At the EAM (force field) level, Al2Ag3Cu3 (P-62m, no. 189) shows a shear modulus (VRH average) of 17.71 GPa, an isotropic Young's modulus in the Voigt–Reuss–Hill (VRH) scheme of 49.97 GPa, a C11 of 109.2 GPa, a C12 of 90.63 GPa, a C13 of 69.48 GPa and a C33 of 172.1 GPa.

At the PET-OMAD-S+D3(BJ) (machine-learned potential) level, Cd4MgS2Se3 (R3m, no. 160) shows a shear modulus (VRH average) of 14.34 GPa, an isotropic Young's modulus in the Voigt–Reuss–Hill (VRH) scheme of 39.74 GPa, a C11 of 82.07 GPa, a C12 of 48.71 GPa, a C13 of 43.00 GPa and a C33 of 88.96 GPa.

According to SevenNet-0 (machine-learned potential), AlZn3Zr2 (Pmm2, no. 25) has a shear modulus (VRH average) of 28.42 GPa, an isotropic Young's modulus in the Voigt–Reuss–Hill (VRH) scheme of 78.29 GPa, a Poisson's ratio (Hill) of 0.378, a speed of sound (longitudinal, polycrystalline) of 4.760 km s⁻¹, a transverse sound velocity v_t of the polycrystalline aggregate of 2.111 km s⁻¹ and a Debye temperature from elastic wave velocities of 272.7 K.

According to PET-OMAD-S (machine-learned potential), ordered Ba0.75Sr0.25Mg (Im-3m, no. 229) has a shear modulus (VRH average) of 9.81 GPa, an isotropic Young's modulus in the Voigt–Reuss–Hill (VRH) scheme of 24.73 GPa, a maximum zone-centre vibrational frequency of the computational cell of 158.9 cm⁻¹, an alloy formation enthalpy from the Pmma parent compounds BaMg and SrMg of 4.789 meV per atom, a Poisson's ratio (Hill) of 0.261 and a speed of sound (longitudinal, polycrystalline) of 3.055 km s⁻¹.

According to MACE-MPA-0 (machine-learned potential), Ni2RhTa (I-4m2, no. 119) has a shear modulus (VRH average) of 104.0 GPa, an isotropic Young's modulus in the Voigt–Reuss–Hill (VRH) scheme of 271.1 GPa, a C11 of 335.5 GPa, a C12 of 203.0 GPa, a C13 of 171.0 GPa and a C33 of 310.8 GPa.

At the PET-MAD-S 1.6 (machine-learned potential) level, Ga2Fr2Sb2O (C2/m, no. 12) shows a shear modulus (VRH average) of 15.70 GPa, an isotropic Young's modulus in the Voigt–Reuss–Hill (VRH) scheme of 39.67 GPa, a Poisson's ratio (Hill) of 0.263, a speed of sound (longitudinal, polycrystalline) of 2.801 km s⁻¹, a transverse sound velocity v_t of the polycrystalline aggregate of 1.588 km s⁻¹ and a Debye temperature from elastic wave velocities of 165.2 K.

According to PET-OMat-S (machine-learned potential), ZnCoSc (Imma, no. 74) has a shear modulus (VRH average) of 42.65 GPa, an isotropic Young's modulus in the Voigt–Reuss–Hill (VRH) scheme of 113.6 GPa, a Poisson's ratio (Hill) of 0.332, a speed of sound (longitudinal, polycrystalline) of 5.217 km s⁻¹, a transverse sound velocity v_t of the polycrystalline aggregate of 2.616 km s⁻¹ and a Debye temperature from elastic wave velocities of 353.9 K.

According to rigid-ion Morse (force field), Ca3SiO5 (P-43m) has a shear modulus (VRH average) of 34.81 GPa, an isotropic Young's modulus in the Voigt–Reuss–Hill (VRH) scheme of 93.63 GPa, a C11 of 126.3 GPa, a C12 of 87.59 GPa, a C44 of 51.58 GPa and a Poisson's ratio (Hill) of 0.345. In experiments on Ca3SiO5 (phase not stated), the Young's modulus is 135 GPa.

At the MACE-MPA-0 (machine-learned potential) level, TaZr2N3 (Immm, no. 71) shows a shear modulus (VRH average) of 86.67 GPa, an isotropic Young's modulus in the Voigt–Reuss–Hill (VRH) scheme of 236.2 GPa, a Poisson's ratio (Hill) of 0.362, a speed of sound (longitudinal, polycrystalline) of 6.484 km s⁻¹, a transverse sound velocity v_t of the polycrystalline aggregate of 3.011 km s⁻¹ and a Debye temperature from elastic wave velocities of 444.3 K.

According to PET-MAD-S 1.6 (machine-learned potential), SnTiSe4 (P2221, no. 17) has a shear modulus (VRH average) of 9.73 GPa, an isotropic Young's modulus in the Voigt–Reuss–Hill (VRH) scheme of 23.79 GPa, a Poisson's ratio (Hill) of 0.222, a speed of sound (longitudinal, polycrystalline) of 2.498 km s⁻¹, a transverse sound velocity v_t of the polycrystalline aggregate of 1.492 km s⁻¹ and a Debye temperature from elastic wave velocities of 157.3 K.

At the PET-MAD-S 1.6 (machine-learned potential) level, TiV2C2 (R-3m) shows a shear modulus (VRH average) of 125.3 GPa, an isotropic Young's modulus in the Voigt–Reuss–Hill (VRH) scheme of 309.0 GPa, a C11 of 412.9 GPa, a C12 of 87.26 GPa, a C13 of 91.35 GPa and a C33 of 375.4 GPa.

According to PET-OMat-S (machine-learned potential), AgZn3Ba4Ge4 (I-42m, no. 121) has a shear modulus (VRH average) of 18.45 GPa, an isotropic Young's modulus in the Voigt–Reuss–Hill (VRH) scheme of 46.77 GPa, a C11 of 70.95 GPa, a C12 of 16.35 GPa, a C13 of 20.56 GPa and a C33 of 48.06 GPa.

According to PET-OMAD-S (machine-learned potential), Heusler InCu2Y (Fm-3m, no. 225) has a shear modulus (VRH average) of 36.76 GPa, an isotropic Young's modulus in the Voigt–Reuss–Hill (VRH) scheme of 97.11 GPa, a C11 of 128.1 GPa, a C12 of 71.53 GPa, a C44 of 43.80 GPa and a Poisson's ratio (Hill) of 0.321.

At the PET-MAD-S 1.6 (machine-learned potential) level, Ti3W2Ta4 (P-3m1, no. 164) shows a shear modulus (VRH average) of 33.30 GPa, an isotropic Young's modulus in the Voigt–Reuss–Hill (VRH) scheme of 92.50 GPa, a C11 of 197.7 GPa, a C12 of 114.0 GPa, a C13 of 106.2 GPa and a C33 of 200.8 GPa.

At the MACE-MPA-0 (machine-learned potential) level, Ir5V3 (Amm2, no. 38) shows a shear modulus (VRH average) of 138.9 GPa, an isotropic Young's modulus in the Voigt–Reuss–Hill (VRH) scheme of 359.7 GPa, a Poisson's ratio (Hill) of 0.295, a speed of sound (longitudinal, polycrystalline) of 5.376 km s⁻¹, a transverse sound velocity v_t of the polycrystalline aggregate of 2.897 km s⁻¹ and a Debye temperature from elastic wave velocities of 399.8 K.

At the PET-OMat-S (machine-learned potential) level, AuAg2Pd6Lu3 (C2/m, no. 12) shows a shear modulus (VRH average) of 50.77 GPa, an isotropic Young's modulus in the Voigt–Reuss–Hill (VRH) scheme of 133.8 GPa, a maximum zone-centre vibrational frequency of the computational cell of 166.3 cm⁻¹, an alloy formation enthalpy from the P4/mmm parent compounds LuPd2Ag and LuPd2Au of 0.136 meV per atom, a Poisson's ratio (Hill) of 0.318 and a speed of sound (longitudinal, polycrystalline) of 3.909 km s⁻¹.

According to SevenNet-0+D3(BJ) (machine-learned potential), Ga2In2S3Se (R3m, no. 160) has a shear modulus (VRH average) of 15.37 GPa, an isotropic Young's modulus in the Voigt–Reuss–Hill (VRH) scheme of 40.05 GPa, a C11 of 82.02 GPa, a C12 of 33.80 GPa, a C13 of 11.69 GPa and a C33 of 46.83 GPa.

At the rigid-ion Morse (force field) level, Ca3GeO5 (P-43m) shows a shear modulus (VRH average) of 21.57 GPa, an isotropic Young's modulus in the Voigt–Reuss–Hill (VRH) scheme of 60.08 GPa, a C11 of 107.8 GPa, a C12 of 85.65 GPa, a C44 of 33.60 GPa and a Poisson's ratio (Hill) of 0.392.

At the PET-MAD-S 1.6 (machine-learned potential) level, SnCdPb4S6 (P-3m1, no. 164) shows a shear modulus (VRH average) of 23.72 GPa, an isotropic Young's modulus in the Voigt–Reuss–Hill (VRH) scheme of 62.70 GPa, a C11 of 84.00 GPa, a C12 of 44.46 GPa, a C13 of 46.42 GPa and a C33 of 85.09 GPa.

At the SevenNet-l3i5+D3(BJ) (machine-learned potential) level, CaK2I3Br (Cm, no. 8) shows a shear modulus (VRH average) of 7.72 GPa, an isotropic Young's modulus in the Voigt–Reuss–Hill (VRH) scheme of 20.02 GPa, a maximum zone-centre vibrational frequency of the computational cell of 182.8 cm⁻¹, an alloy formation enthalpy from the C2/m parent compounds K2CaBr4 and K2CaI4 of -5.787 meV per atom, a Poisson's ratio (Hill) of 0.296 and a speed of sound (longitudinal, polycrystalline) of 2.711 km s⁻¹.

At the PET-OMat-S (machine-learned potential) level, Zr2WMo3N6 (P312) shows a shear modulus (VRH average) of 176.4 GPa, an isotropic Young's modulus in the Voigt–Reuss–Hill (VRH) scheme of 440.8 GPa, a C11 of 449.4 GPa, a C12 of 182.2 GPa, a C13 of 186.8 GPa and a C33 of 671.1 GPa.

At the PET-OMat-S (machine-learned potential) level, Mo4Ni3 (P6/mmm) shows a shear modulus (VRH average) of 90.74 GPa, an isotropic Young's modulus in the Voigt–Reuss–Hill (VRH) scheme of 241.5 GPa, a C11 of 365.3 GPa, a C12 of 213.1 GPa, a C13 of 128.8 GPa and a C33 of 471.2 GPa.

At the MACE-MPA-0 (machine-learned potential) level, Cs4RbCuO2Te (P4/mmm) shows a shear modulus (VRH average) of 8.89 GPa, an isotropic Young's modulus in the Voigt–Reuss–Hill (VRH) scheme of 23.27 GPa, a C11 of 34.03 GPa, a C12 of 12.51 GPa, a C13 of 13.33 GPa and a C33 of 36.56 GPa.

At the PET-OMat-S (machine-learned potential) level, CdMg2P2 (P3m1, no. 156) shows a shear modulus (VRH average) of 21.55 GPa, an isotropic Young's modulus in the Voigt–Reuss–Hill (VRH) scheme of 58.04 GPa, a C11 of 107.0 GPa, a C12 of 55.87 GPa, a C13 of 35.82 GPa and a C33 of 100.7 GPa.

At the PET-OMAD-S (machine-learned potential) level, AlGa2In3P6 (C222, no. 21) shows a shear modulus (VRH average) of 34.37 GPa, an isotropic Young's modulus in the Voigt–Reuss–Hill (VRH) scheme of 88.89 GPa, a Poisson's ratio (Hill) of 0.293, an empirically estimated Vickers hardness of 5.190 GPa, a speed of sound (longitudinal, polycrystalline) of 5.258 km s⁻¹ and a transverse sound velocity v_t of the polycrystalline aggregate of 2.845 km s⁻¹.

According to MACE-MPA-0 (machine-learned potential), Al4P3As (R-3m) has a shear modulus (VRH average) of 45.84 GPa, an isotropic Young's modulus in the Voigt–Reuss–Hill (VRH) scheme of 118.3 GPa, a C11 of 154.7 GPa, a C12 of 64.08 GPa, a C13 of 65.86 GPa and a C33 of 145.2 GPa.

According to PET-OMat-S (machine-learned potential), In3Zr5 (Cmmm, no. 65) has a shear modulus (VRH average) of 26.06 GPa, an isotropic Young's modulus in the Voigt–Reuss–Hill (VRH) scheme of 71.16 GPa, a Poisson's ratio (Hill) of 0.365, a speed of sound (longitudinal, polycrystalline) of 4.071 km s⁻¹, a transverse sound velocity v_t of the polycrystalline aggregate of 1.877 km s⁻¹ and a Debye temperature from elastic wave velocities of 223.1 K.

At the PET-OMat-S (machine-learned potential) level, GeSi3C3Sn (Cm, no. 8) shows a shear modulus (VRH average) of 98.57 GPa, an isotropic Young's modulus in the Voigt–Reuss–Hill (VRH) scheme of 239.9 GPa, a Poisson's ratio (Hill) of 0.217, an empirically estimated Vickers hardness of 14.88 GPa, a speed of sound (longitudinal, polycrystalline) of 7.702 km s⁻¹ and a transverse sound velocity v_t of the polycrystalline aggregate of 4.631 km s⁻¹.

According to PBEsol, CsGeAs (P3m1, no. 156) has a shear modulus (VRH average) of 18.45 GPa, an isotropic Young's modulus in the Voigt–Reuss–Hill (VRH) scheme of 46.61 GPa, a C11 of 62.74 GPa, a C12 of 18.89 GPa and a C13 of 21.02 GPa.

According to PBEsol, PtCa2H4 (I4/mmm, no. 139) has a shear modulus (VRH average) of 38.52 GPa, an isotropic Young's modulus in the Voigt–Reuss–Hill (VRH) scheme of 94.95 GPa, a C11 of 108.2 GPa, a C12 of 31.43 GPa and a C13 of 32.96 GPa.

According to LDA, Pb3Se4 (Pbam, no. 55) has a shear modulus (VRH average) of 18.32 GPa, an isotropic Young's modulus in the Voigt–Reuss–Hill (VRH) scheme of 45.47 GPa, a Poisson's ratio (Hill) of 0.241, a speed of sound (longitudinal, polycrystalline) of 2.560 km s⁻¹, a transverse sound velocity v_t of the polycrystalline aggregate of 1.495 km s⁻¹ and a Debye temperature from elastic wave velocities of 164.3 K.

According to SevenNet-0 (machine-learned potential), In2ScAg3Te6 (C2, no. 5) has a shear modulus (VRH average) of 9.35 GPa, an isotropic Young's modulus in the Voigt–Reuss–Hill (VRH) scheme of 25.84 GPa, a Poisson's ratio (Hill) of 0.382, a speed of sound (longitudinal, polycrystalline) of 3.022 km s⁻¹, a transverse sound velocity v_t of the polycrystalline aggregate of 1.319 km s⁻¹ and a Debye temperature from elastic wave velocities of 135.4 K.